Computed values

Measurements on K5ThF9 (phase not stated) find a refractive index of 1.397 (at 589 nm, least principal value). With r2SCAN shifted to the HSE06 gap, we obtain for K5ThF9 (space group Cmc2_1) a refractive index n (λ → ∞) of 1.44, a high-frequency dielectric constant of 2.08, an optical constant n at 589 nm of 1.45, a zero-frequency electronic birefringence Δn(0) of 0.005, a birefringence at a wavelength of 589 nm of 0.006 and an Abbe number (ν<sub>d</sub>) of 95. Calculations on rhombohedral SrNi<sub>4</sub>As<sub>2</sub> (space group R-3m, no. 166) with DFT-r2SCAN yield a bare conduction-electron plasma energy E<sub>p</sub> of 3.81 eV, a lowest unscreened intraband plasma energy over electric-field directions of 1.18 eV, a lowest plasmon energy of 15.42 eV, a localized surface plasmon resonance quality factor −ε<sub>1</sub>/ε<sub>2</sub> at 633 nm of 0.30, a solar absorptivity of the opaque material of 44 % and a daylight transmission at 10 nm thickness of 38 %. With DFT-r2SCAN, we obtain for Mg2Al3Sn (space group R-3m) a σ<sub>abs</sub>/V for a small spherical nanoparticle in water at λ = 400–700 nm of 5.9 μm²/μm³ and a σ<sub>abs</sub>/V for a small spherical nanoparticle in water at λ = 700–1350 nm of 1.9 μm²/μm³. Calculations on rhombohedral Ti<sub>2</sub>V<sub>11</sub> (space group R-3m, no. 166) with DFT-r2SCAN yield a magnetic moment per atom of 0.1 μB per atom. Calculations on orthorhombic FeAl<sub>5</sub> (space group Pmma, no. 51) with DFT-r2SCAN yield a bare conduction-electron plasma energy E<sub>p</sub> of 3.60 eV, a lowest unscreened intraband plasma energy over electric-field directions of 2.64 eV, a lowest plasmon energy of 17.32 eV, a solar absorptivity of the opaque material of 36 %, a daylight transmission at 10 nm thickness of 10 % and a width of the hyperbolic region of 0.00 eV. Calculations on cubic Ra<sub>2</sub>CaOsO<sub>6</sub> (space group Fm-3m, no. 225) with DFT-r2SCAN yield a calculated E<sub>gap</sub> of 0.0 eV. With DFT-r2SCAN, we obtain for HfRh6Al5 (space group Cmmm) a real dielectric function ε<sub>1</sub>(633 nm) of 2.8 and an imaginary relative permittivity (2nk) at 633 nm of 15. Calculations on monoclinic Ni<sub>2</sub>MnPtO<sub>8</sub> (space group P2/m, no. 10) with r2SCAN+U yield an absolute value of the spin moment μ<sub>S</sub> at the Ni site (SOC included) of 1.01 Bohr magnetons, an absolute value of the spin moment μ<sub>S</sub> at the Mn site (SOC included) of 2.72 Bohr magnetons, an absolute value of the spin moment μ<sub>S</sub> at the Pt site (SOC included) of 0.30 Bohr magnetons, an absolute value of the spin moment μ<sub>S</sub> at the O site (SOC included) of 0.21 Bohr magnetons and a total spin magnetic moment with spin-orbit coupling of 3.07 μB per formula unit.